Compound	System	Theory	Remark	¹¹⁵In nuclear quadrupole coupling constant (C_Q) [MHz]	Quadrupole asymmetry parameter η
low-density amorphous InGaZnO$_{4}$ (4.75 g/cm³)	In atom (bonded to 4 O at 2.02 to 2.10 Å), defect-free quenched configuration #2	DFT-r2SCAN	such values missed their lab check, which had only other elements; a learned potential made the glass	-267	0.26